Calculated properties

According to HSE06 ΔSCF on r2SCAN+rVV10 geometries, a surface In atom (bonded to 3 P, and to In of the adsorbate; level with the adsorbate-free surface's top heavy atom) beside reacted InMe3 (split into C2H6In (on In and P) and CH3 (on P)) on clean InP(110) slab (adsorbate coverage of 0.68 per nm²) (remark: its lab check passed, but had no case like this; other products may be lower) has a binding energy offset of the indium 3d5/2 photoemission peak from the substrate's own peak of -0.54 eV.

According to PBEsol ΔSCF on r2SCAN+rVV10 geometries, an In atom (bonded to 3 C, and to 3 Cu of the surface) of intact adsorbed InCp on uncovered (111) face of copper (adsorbate coverage of 1.14 per nm²) (remark: not checked against measurements) has a core-level In 3d5/2 binding-energy shift (relative to In bonded to 5 C in gaseous InCp, after adding the adsorbate-free surface's work function) of -1.46 eV.

According to PBEsol ΔSCF on r2SCAN+rVV10 geometries, a surface In atom (bonded to 5 O; 1.5 Å below the adsorbate-free surface's top heavy atom) beside the adsorbed product of the step O-GaEt2* + H2O → O-GaEt(OH)* + C2H6 (earlier: GaEt3 binds at O-H and loses Et as C2H6) on hydroxylated bixbyite In2O3(111) surface with 3.4 bridging OH groups per nm² (adsorbate coverage of 0.56 per nm²) (remark: its lab check passed, but had no case like this; the product may have lower forms) has a binding energy offset of the indium 3d5/2 photoemission peak from the substrate's own peak of 0.49 eV.

At the RPBE ΔSCF on r2SCAN+rVV10 geometries level, an In atom (bonded to 3 Cl) of intact adsorbed InCl3 on clean TiN(100) slab (adsorbate coverage of 0.86 per nm²) (remark: not checked against measurements; partly dissociated, with a bond stretched by over 18%; a charge-transfer final state, so the main line may lie higher) shows a XPS chemical shift of In 3d5/2 vs. In bonded to 3 Cl in InCl3(g) (adsorbate-free surface work function added) of -5.34 eV.